First-principles data

rhombohedral Mg₂SiGeO₆ (space group R3) by GLLB-SC -> calculated E_gap 7.99 eV
Ni2CuAl3 (space group P4mm), +2.4% uniaxial strain along [001], other dimensions held by PW91 -> calculated E_gap 0.00 eV
Ca3GeS (space group Imma), -3% uniaxial strain along [010] by DFT (PBEsol) -> calculated E_gap 0.51 eV
GeSi2N4 (space group P21/m), -3% biaxial strain in the (001) plane, other dimensions held by PBE0@PBE -> calculated E_gap 6.28 eV